Simulation summary

Calculations on the (001) face of VMnAs (vanadium manganese arsenide) (P4/nmm, No. 129) (top layer Mn, then As) with r²SCAN yield a half the trace of the surface stress tensor (tensile positive) of 0.7 N/m.